First-principles data

According to DFT (r2SCAN), Pb2CdSnS4 (P4mm) (+1.5% biaxial strain in the (001) plane, other dimensions held) has a ⟨dNN⟩ of 2.729 angstrom, a min. S–1NN distance of 2.588 angstrom and a maximum first-shell bond length around sulfur of 3.292 angstrom.
According to hybrid DFT (HSE06), Fe3As2O8 (P-1, triclinic) (+2% biaxial strain in the (001) plane, other dimensions held) has a ⟨dNN⟩ of 1.757 angstrom, a min. As–1NN distance of 1.670 angstrom and a maximum first-shell bond length around arsenic of 1.710 angstrom.
According to DFT (PBEsol), Nb3Fe2Ni (I4/mmm) (on the lattice of Hf3Fe2Ni) has a ⟨dNN⟩ of 2.659 angstrom and a Nb-site bond length averaged over the 8 nearest neighbours of 2.696 angstrom.
At the DFT (r2SCAN) level, Ir4Zr4Si3Ge (Pm, monoclinic) (-4.5% uniaxial strain along [100], other dimensions held) shows a ⟨dNN⟩ of 2.531 angstrom, a min. Ge–1NN distance of 2.487 angstrom and a maximum first-shell bond length around germanium of 2.798 angstrom.
At the DFT (r2SCAN) level, Ni2LaAsN (Cmcm, orthorhombic) (+1.5% shear strain between [001] and [010]) shows a ⟨dNN⟩ of 2.161 angstrom, a min. Ni–1NN distance of 1.955 angstrom and a maximum first-shell bond length around nickel of 1.956 angstrom.
According to DFT (PBEsol), Cs2CuBiCl6 (I4/mmm) (on the lattice of Cs2CuAuCl6) (remark: doubtful) has a ⟨dNN⟩ of 2.678 angstrom.
At the hybrid DFT (HSE06) level, a free-standing 2D crystal of PbFCl shows a ⟨dNN⟩ of 2.705 angstrom, a z_max − z_min of the atomic positions of 5.389 angstrom, a lattice constant a of 4.010 angstrom and a Cl-site bond length averaged over the 8 nearest neighbours of 3.211 angstrom.
At the DFT (r2SCAN) level, Au2CdGeSe2Te2 (Fmm2) (on the lattice of Ag2CdGeSe2Te2) shows a ⟨dNN⟩ of 2.577 angstrom and an Au-site bond length averaged over the 4 nearest neighbours of 2.676 angstrom.
According to DFT (r2SCAN), Ga2NiCu3Au2 (Amm2, orthorhombic) (on the lattice of Au2Cu3NiSn2) has a ⟨dNN⟩ of 2.615 angstrom and a Ga-site bond length averaged over the 12 nearest neighbours of 2.809 angstrom.
At the DFT (r2SCAN) level, CsRb3P2Br10 (Pmm2) (on the lattice of CsRb3P2Cl10) shows a ⟨dNN⟩ of 2.709 angstrom and an average distance from the Br site to the atoms in its nearest-neighbour shell of 2.501 angstrom.
According to DFT (PBEsol), AgSnBi (Fddd) (on the lattice of AuSnBi) has a ⟨dNN⟩ of 2.954 angstrom and an Ag-site bond length averaged over the 10 nearest neighbours of 3.016 angstrom.
At the DFT (r2SCAN) level, Au2ZnRh2Y3 (Ama2, orthorhombic) (+3% shear strain between [100] and [001]) shows a ⟨dNN⟩ of 2.727 angstrom, a min. Au–1NN distance of 2.750 angstrom and a maximum first-shell bond length around gold of 3.241 angstrom.
At the DFT (PBEsol) level, Ta3VMn4Co8 (Pm-3m) (+1.5% biaxial strain in the (111) plane, other dimensions held) shows a ⟨dNN⟩ of 2.510 angstrom, a min. Co–1NN distance of 2.475 angstrom and a maximum first-shell bond length around cobalt of 3.004 angstrom.
At the DFT (r2SCAN) level, ZnMg2As2 (Ibam, orthorhombic) (on the lattice of Mg2ZnSb2) shows a ⟨dNN⟩ of 2.698 angstrom and an As-site bond length averaged over the 7 nearest neighbours of 2.906 angstrom.
At the DFT (r2SCAN) level, zinc dihydride (P42/mnm, tetragonal) (on the lattice of MgH2) (remark: doubtful) shows a ⟨dNN⟩ of 1.860 angstrom.
At the DFT (PBEsol) level, Cr2NiAu (P4/mmm) (+2.4% uniaxial strain along [110], other dimensions held) shows a ⟨dNN⟩ of 2.558 angstrom, a min. Cr–1NN distance of 2.558 angstrom and a maximum first-shell bond length around chromium of 2.679 angstrom.
According to DFT (r2SCAN), PtCr2WC (P4/mmm, tetragonal) (+1% biaxial strain in the (001) plane, other dimensions held) has a ⟨dNN⟩ of 2.166 angstrom, a min. C–1NN distance of 1.991 angstrom and a maximum first-shell bond length around carbon of 2.038 angstrom.
According to hybrid DFT (HSE06), zinc-blende cadmium monosulfide (F-43m, cubic) (+3% uniaxial strain along [110], other dimensions held) has a ⟨dNN⟩ of 2.568 angstrom, a min. S–1NN distance of 2.568 angstrom and a maximum first-shell bond length around sulfur of 2.581 angstrom.
According to DFT (r2SCAN), AlV4 (Fmmm, orthorhombic) (on the lattice of Nb4Al) has a ⟨dNN⟩ of 2.733 angstrom and a V-site bond length averaged over the 14 nearest neighbours of 3.004 angstrom.
According to DFT (r2SCAN), O3-ScNaO2 (+6.75% shear strain between [0001] and [1-100]) has a ⟨dNN⟩ of 2.162 angstrom, a min. Sc–1NN distance of 2.116 angstrom and a maximum first-shell bond length around scandium of 2.145 angstrom.
According to DFT (r2SCAN), tin(IV) oxide (Fd-3m, cubic) (+4.5% shear strain between [110] and [001]) has a ⟨dNN⟩ of 2.093 angstrom, a min. Sn–1NN distance of 2.083 angstrom and a maximum first-shell bond length around tin of 2.120 angstrom.
According to DFT (r2SCAN), Fe4Co2SiGe (P-4m2) (+6.75% shear strain between [001] and [100]) has a ⟨dNN⟩ of 2.351 angstrom, a min. Fe–1NN distance of 2.344 angstrom and a maximum first-shell bond length around iron of 2.876 angstrom.
According to DFT (PBEsol), GaHgMn2 (P4/mmm, tetragonal) (on the lattice of Mn2ZnGa) has a ⟨dNN⟩ of 2.594 angstrom and a Hg-site bond length averaged over the 12 nearest neighbours of 2.623 angstrom.
At the DFT (r2SCAN) level, SnCd2S3 (Pmmn, orthorhombic) (on the lattice of Pb2SnS3) shows a ⟨dNN⟩ of 2.648 angstrom and a Cd-site bond length averaged over the 6 nearest neighbours of 2.957 angstrom.